DFT results

According to PBEsol, Cu2OSe (C2) has an average distance between Se and its 4 nearest neighbours of 2.372 angstrom.
According to PBE, GeSi$_{2}$C$_{3}$ (P6$_{3}$mc) has a harmonic mean of the directional hole effective masses of 0.573 mₑ.
According to PBEsol+D3(BJ), an isolated sheet of ordered In$_{0.5}$Ga$_{0.5}$Te (remark: doubtful: it includes the strain energy of another functional's geometry) has a formation energy of -0.09 eV per atom.
At the PBE level, a sheet of GeBi2Te4 (two layers, parallel, Te over Te) shows a CBM depth below vacuum of 3.90 eV.